Calculated properties

Within r2SCAN+rVV10+SOC, a neutral indium monovacancy (site 4 of 6) in In6AlP3As4 in Cm (42-atom supercell, referenced to the pure elements) (remark: doubtful: it includes the strain energy of another functional's geometry) is found to have a formation energy E_f of 2.00 eV.
Within HSE06, a neutral ruthenium monovacancy (8-fold site) in Ru2CoNi2Al3 in R3m (32-atom supercell, referenced to the pure elements) (remark: doubtful: it includes the strain energy of another functional's geometry) is found to have a formation energy E_f of 0.83 eV.
Within BEEF-vdW, a neutral S vacancy (next to 2 Cd and 4 Sn) in Cd4SnS5 in I4/mmm (50-atom cell, from the pure elements) (remark: doubtful: it includes the strain energy of another functional's geometry) is found to have a formation energy E_f of 1.08 eV.
A neutral C interstitial in Co2HfCSi in Cmcm (30-atom cell, from the pure elements) was studied in PBEsol, where its formation energy E_f equals 2.43 eV.
Within r2SCAN+D3(BJ)-ATM, a neutral phosphorus-on-arsenic antisite (site 2 of 3) in Ga7P3As3Sb in Cm (42-atom supercell, referenced to the pure elements) is found to have a formation energy E_f of -0.11 eV.
A neutral silver-on-copper antisite (site 3 of 3) in AgCu7 in Cmmm (32-atom host supercell, Cu-rich regime) was studied in r2SCAN, where its formation energy E_f equals -0.05 eV.
A neutral Al vacancy in In3Al2N5 in Imm2 (30-atom cell, from the pure elements) was studied in PET-OMat-S (machine-learned potential), where its formation energy E_f equals 8.61 eV.
Within optB88-vdW, a neutral chlorine monovacancy (site 2 of 3) in tantalum(IV) chloride in C2/m (40-atom host supercell, Cl-rich regime) (remark: doubtful: it includes the strain energy of another functional's geometry) is found to have a formation energy E_f of 3.50 eV.